Q: What does LAK on r2SCAN geometries give for an H atom (of a hydroxyl; nearest O at 0.983 and 1.79 Å; its O has Zn at 1.97 Å (which has 5 O), In at 2.25 Å (6 O)) at interstitial H (charge +1; as a hydroxyl; nearest metals Ga at 2.3 Å, Zn at 2.5 Å, In at 2.5 Å, Ga at 2.6 Å and Zn at 2.9 Å) in a-In–Ga–Zn–O with cation ratio In:Ga:Zn = 2:1:2 (remark: such values missed their lab check, which had only other elements; a learned potential made the glass)?
A: The ²H quadrupolar coupling constant (C_Q) is 0.235 MHz and the EFG tensor asymmetry is 0.07.

Task: estimate the HSE06 on r2SCAN geometries result for an H atom (of a hydroxyl; nearest O at 0.992 and 1.81 Å; its O has In at 2.19 Å (which has 5 O), In at 2.34 Å (6 O), In at 2.37 Å (6 O)) at interstitial H (charge -1; as a hydroxyl; nearest metals In at 2.6 Å, In at 2.7 Å, In at 3.0 Å, In at 3.2 Å and In at 3.2 Å) in In2O3 in the amorphous state (remark: such values missed their lab check, which had only other elements; a learned potential made the glass; it may ionize in a larger cell; metals trap two of the electrons, and in HSE06 such forms are almost never as stable as charge +1; includes a lasting rearrangement of the glass).
Answer: ²H quadrupolar coupling constant (C_Q) 0.218 MHz and EFG tensor asymmetry 0.08

Q: What does r2SCAN give for an H atom (neighbours Ga at 1.64 Å (which has 3 O), Zn at 1.86 Å (2 O); nearest O at 2.53 and 2.73 Å) at an O vacancy holding one H (charge -1; as H on metal; the missing O was bonded to 1 In, 2 Ga and 1 Zn; nearest metals Zn at 1.8 Å, Ga at 2.2 Å, Ga at 2.4 Å, In at 2.5 Å and Ga at 2.9 Å) in InGaZnO4 in the amorphous state (remark: such values missed their lab check, which had only other elements; a learned potential made the glass; it may ionize in a larger cell; metals trap two of the electrons, and in HSE06 such forms are almost never as stable as charge +1; includes a lasting rearrangement of the glass)?
A: The ²H quadrupolar coupling constant (C_Q) is 0.051 MHz and the EFG tensor asymmetry is 0.34.

Task: estimate the HSE06 on r2SCAN geometries result for an H atom (neighbours Zn at 1.66 Å (which has 4 O), Zn at 1.68 Å (4 O); nearest O at 2.49 and 2.65 Å) at interstitial H (charge -1; as H on metal; nearest metals Zn at 1.7 Å, Zn at 1.7 Å, Ga at 2.5 Å, Zn at 3.0 Å and Ga at 3.2 Å) in a-In–Ga–Zn–O with cation ratio In:Ga:Zn = 1:1:2 (remark: such values missed their lab check, which had only other elements; a learned potential made the glass; usually not the lowest form at this charge).
Answer: ²H quadrupolar coupling constant (C_Q) 0.066 MHz and EFG tensor asymmetry 0.27